Calculated properties

HSE06 gives TaTiSb (P4/nmm) (on the lattice of HfTiSb) a DOS near EF (about ±0.2 eV) of 0.538 states/eV per atom.
As measured, LaFeO3 (Pnma) has an ordered moment of 4.6 μB (for Fe). r2SCAN gives cubic LaFeO3 (Pm-3m, cubic) a DOS near EF (about ±0.2 eV) of 0.297 states/eV per atom, a near-EF spin polarization of -34.13 % and a largest on-site spin moment of 3.614 μ_B.
r2SCAN predicts that LaYMn2Rh2P4 (C222, orthorhombic) has a DOS near EF (about ±0.2 eV) of 0.418 states/eV per atom.
HSE06+D3(BJ) gives 3R-NbSe2 (R3m, rhombohedral) a DOS near EF (about ±0.2 eV) of 0.682 states/eV per atom and an average Fermi velocity of 3.331 10⁵ m/s.